Q: What does RPBE//rev-vdW-DF2 give for the reaction RhF6* → RhF5* + F* on Si-terminated MnP-type RhSi(011) (axes b < a < c) precovered with 3.8 N(CH3)2 per nm² (slab cell with a surface area of 1.58 nm²) (remark: the layer rearranges into a higher form than its reference, and a lower one may exist; any barrier to entering the layer is left out)?
A: The energy of the transition state relative to the gas-phase reactant is -5.18 eV.

Task: estimate the DFT-HSE06 result for the point defect Rh_Al in α-Al2O3 (space group R-3c) (charge -3, spin 1/2, about C1 symmetry, nucleus: O with 4 Al at 1.85 to 2.00 Å, 2.97 Å from the atom with the most spin) (remark: this charge is never the stable one).
Answer: principal ¹⁷O hyperfine value (smallest in size) -13.9 MHz, principal ¹⁷O hyperfine value (middle in size) -14.0 MHz, principal ¹⁷O hyperfine value (largest in size) -21.4 MHz and core-polarization part of the isotropic ¹⁷O hyperfine coupling 1.49 MHz